According to r²SCAN, Sr2PtZrO6 (space group Fm-3m) has a mean Bader charge (Sr) of 1.64 e, a mean Bader charge (Pt) of 1.69 e, a mean Bader charge (Zr) of 2.61 e and a mean Bader charge (O) of -1.26 e.
According to r²SCAN, cesium strontium calcium fluoride (Cs₃Sr₂CaF₉) (space group P3̄m1) has a mean Bader charge (Cs) of 0.91 e, a mean Bader charge (Sr) of 1.69 e, a mean Bader charge (Ca) of 1.67 e and a mean Bader charge (F) of -0.86 e.
According to r²SCAN, Cs₂Pb(SO₄)₂ (space group R3̄m) has a mean Bader charge (Cs) of 0.90 e, a mean Bader charge (Pb) of 1.59 e, a mean Bader charge (S) of 4.04 e and a mean Bader charge (O) of -1.43 e.
According to r²SCAN+rVV10, thallium lanthanum bismuth selenide (Tl₃La₂BiSe₆) (space group C2/m) has a mean Bader charge (Tl) of 0.56 e, a mean Bader charge (La) of 1.83 e, a mean Bader charge (Bi) of 1.16 e and a mean Bader charge (Se) of -1.08 e.
According to r²SCAN, rubidium lithium copper fluoride (Rb₄LiCu₃F₁₂) (space group I4/mmm) has a mean Bader charge (Rb) of 0.90 e, a mean Bader charge (Li) of 0.94 e, a mean Bader charge (Cu) of 1.52 e and a mean Bader charge (F) of -0.76 e.
According to r²SCAN+rVV10, potassium samarium protactinium selenide (K₂Sm₂PaSe₆) (space group C2/m) has a mean Bader charge (K) of 0.82 e, a mean Bader charge (Sm) of 1.87 e, a mean Bader charge (Pa) of 2.11 e and a mean Bader charge (Se) of -1.25 e.
At the r²SCAN level, La₂Au₃Al intermetallic (space group Pmm2) shows a mean Bader charge (La) of 1.60 e, a mean Bader charge (Au) of -1.40 e and a mean Bader charge (Al) of 0.99 e.
At the r²SCAN level, CoIrS4 (space group P21/c) shows a mean Bader charge (Co) of 0.75 e, a mean Bader charge (Ir) of 0.57 e and a mean Bader charge (S) of -0.33 e.
According to r²SCAN+rVV10, rubidium calcium uranium selenide (Rb₂Ca₂USe₆) (space group C2/m) has a mean Bader charge (Rb) of 0.81 e, a mean Bader charge (Ca) of 1.49 e, a mean Bader charge (U) of 2.02 e and a mean Bader charge (Se) of -1.10 e.
According to r²SCAN+rVV10, AuIn2Te (space group Pmn21) has a mean Bader charge (Au) of -0.77 e, a mean Bader charge (In) of 0.66 e and a mean Bader charge (Te) of -0.54 e.
At the r²SCAN level, lanthanum palladium germanide (La₈PdGe₅) (space group I4̄) shows a mean Bader charge (La) of 1.38 e, a mean Bader charge (Pd) of -1.66 e and a mean Bader charge (Ge) of -1.87 e.
At the r²SCAN level, TlCoRhSe3 (space group P21/m) shows a mean Bader charge (Tl) of 0.59 e, a mean Bader charge (Co) of 0.64 e, a mean Bader charge (Rh) of 0.32 e and a mean Bader charge (Se) of -0.52 e.
At the r²SCAN+rVV10 level, ScZr2Te4 (space group C2/m) shows a mean Bader charge (Sc) of 1.57 e, a mean Bader charge (Zr) of 1.50 e and a mean Bader charge (Te) of -1.14 e.
At the r²SCAN+U+rVV10 level, C₂H₁₄CuF₈N₂O₄V₂ (space group P1̄) shows a mean Bader charge (N) of -1.15 e, a mean Bader charge (H) of 0.43 e, a mean Bader charge (Cu) of 1.38 e, a mean Bader charge (V) of 2.25 e, a mean Bader charge (C) of 0.30 e and a mean Bader charge (O) of -1.06 e.
According to r²SCAN, Hf₂Pd₃Pt₃ intermetallic (space group Pmmm) has a mean Bader charge (Hf) of 1.94 e, a mean Bader charge (Pd) of -0.44 e and a mean Bader charge (Pt) of -0.86 e.
According to r²SCAN, titanium tantalum vanadium carbide (TiTa₂VC₄) (space group P2/m) has a mean Bader charge (Ti) of 1.78 e, a mean Bader charge (Ta) of 2.05 e, a mean Bader charge (V) of 1.58 e and a mean Bader charge (C) of -1.87 e.